Computed values

U2CoGe2 in C2/m, (2 0 -1)-oriented surface by DFT (r2SCAN) => work function Φ 3.09 eV
Fe3Ni4 in I4/mmm, (1 1 0)-oriented surface by DFT (r2SCAN) => work function Φ 4.92 eV
Hf3Zn4Ga4 in Immm, (001) surface by DFT (r2SCAN) => work function Φ 4.46 eV
TiIr in Cmmm, (0 2 1)-oriented surface by DFT (r2SCAN) => work function Φ 4.36 eV
NiAs-type ZrTe, (10-11)-oriented surface by r²SCAN+rVV10 => work function Φ 3.52 eV
Fe2Rh5Ge in Pbam, (041) surface by DFT (r2SCAN) => work function Φ 4.80 eV
LiMgPd2 in Fm-3m, (110) surface by DFT (r2SCAN) => work function Φ 3.88 eV
ScMgIn in P6_3/mmc, (10-10)-oriented surface by DFT (r2SCAN) => work function Φ 3.96 eV
C15 NdIr2, (1 0 0)-oriented surface by DFT (r2SCAN) => work function Φ 3.69 eV
YZrRu2 in P4/mmm, (103) surface by DFT (r2SCAN) => work function Φ 3.44 eV
WMo in Cmmm, (1 1 2)-oriented surface by DFT (r2SCAN) => work function Φ 4.36 eV
Mg2AgAl in Fm-3m, (111) surface by DFT (r2SCAN) => work function Φ 3.68 eV
TaV2W2Si10 in I4/mmm, (1 0 5)-oriented surface by DFT (r2SCAN) => work function Φ 5.01 eV
L21 Co2NbGa, (1 1 1)-oriented surface by DFT (r2SCAN) => work function Φ 4.75 eV
TaPd6Ag in P4/mmm, (1 1 2)-oriented surface by DFT (r2SCAN) => work function Φ 4.87 eV
Ni12Pt3Al in P4/mmm, (1 1 4)-oriented surface by DFT (r2SCAN) => work function Φ 4.93 eV
Fe5Sn in P-3m1, (01-12)-oriented surface by DFT (r2SCAN) => work function Φ 4.57 eV
Ce2Ni21B6 in Fm-3m, (1 0 0)-oriented surface, without spin polarization by DFT (r2SCAN) => work function Φ 3.28 eV
Zr2NiAl3 in R-3m, (11-20)-oriented surface by DFT (r2SCAN) => work function Φ 4.17 eV
ScZr4N in C2/c, (3 1 0)-oriented surface by DFT (r2SCAN) => work function Φ 3.48 eV
Y8C3O2 in C2/m, (100) surface by r²SCAN+rVV10 => work function Φ 3.81 eV
LaNi2Rh3 in P6/mmm, (20-21)-oriented surface, without spin polarization by DFT (r2SCAN) => work function Φ 3.92 eV
Y2Ge in P-62m, (10-10)-oriented surface by DFT-PBEsol => work function Φ 3.07 eV
TaMo4Si3 in I4/mcm, (3 0 1)-oriented surface by DFT (r2SCAN) => work function Φ 4.37 eV
Hf4NiGa in P4/mcc, (201) surface, no spin by DFT-PBEsol => work function Φ 3.87 eV
Sc5Cu4Ag in P4/mmm, (1 1 0)-oriented surface by r²SCAN+rVV10 => work function Φ 3.68 eV
Ti3MoGa2 in P-3m1, (0001)-oriented surface by DFT (r2SCAN) => work function Φ 3.52 eV
Ba3Pt4Bi4 in Immm, (0 1 7)-oriented surface by DFT (r2SCAN) => work function Φ 3.62 eV
Sc2RhIn in Fm-3m, (331) surface by DFT (r2SCAN) => work function Φ 3.87 eV
Mn2Co3Al in P-3m1, (10-12)-oriented surface by DFT (r2SCAN) => work function Φ 3.95 eV
TaPt2 in Cmcm, (1 1 0)-oriented surface by DFT (r2SCAN) => work function Φ 4.11 eV
Pd7Te3 in C2/m, (11-2) surface by DFT (r2SCAN) => work function Φ 4.72 eV